First-principles data

compound & space group & case & method & remark & result \\
\hline
TiCu$_3$Al$_2$ & P6$_3$/mmc & - & DFT-PBEsol & - & mean density of states in a window of roughly ±0.4 eV centred on E$_F$ 0.470 states/eV per atom \\
Na2PdO3 & C2/m & Ca substituting for Na (site 2 of 3), 1 in 12 & PET-OMat-S (machine-learned potential) & - & substitutional energy -2.87 eV \\
InAl$_7$As$_8$ & Pmm2 & substitutional lead impurity at the indium site (Pb$_\text{In}$), on 1 of 4 sublattice sites & r²SCAN+rVV10 & doubtful & substitutional energy 1.76 eV \\
SrMgCu$_2$ & P6$_3$/mmc & neutral copper on the magnesium site (Cu$_\text{Mg}$), supercell of 32 atoms & rev-vdW-DF2 & - & mean density of states in a window of roughly ±0.4 eV centred on E$_F$ 0.462 states/eV per atom \\
NaRaIrH6 & F-43m & - & DFT-HSE06 & - & calculated direct band gap 4.559 eV \\
ZrAu & P4/mmm & - & DFT-HSE06 & doubtful: it includes the strain energy of another functional's geometry & E$_f$ -0.46 eV per atom \\
Be$_2$SeTe & I$\bar{4}$2d & - & PBEsol+D3 & - & calculated direct band gap 2.067 eV \\
MoPb3O8 & Immm & - & SCAN+rVV10 & doubtful: it includes the strain energy of another functional's geometry & mixing energy relative to PbO$_2$ and MoO$_2$ in the P42/mnm structure -68.72 meV atom⁻¹ \\
SrMg$_2$PtIn(100) slab & I4mm & 6.6 Å thin film & DFT-HSE06 & - & mean density of states in a window of roughly ±0.2 eV centred on E$_F$ 0.479 states/eV per atom \\
InAl$_5$P$_2$Bi$_3$As & P1 & - & MACE-MPA-0 (machine-learned potential) & - & E$_f$ -0.14 eV per atom \\
Sn$_6$Ge$_5$Si & P3m1 & substitutional gallium impurity at the germanium site (Ga$_\text{Ge}$) (site 2 of 5), on 1 of 15 sublattice sites & optB86b-vdW & - & mean density of states in a window of roughly ±0.4 eV centred on E$_F$ 0.142 states/eV per atom \\
Cs$_2$CuAuI$_6$(100) slab & I4/mmm & 8.1 Å thin film & DFT-PBEsol & - & electron affinity χ 4.90 eV \\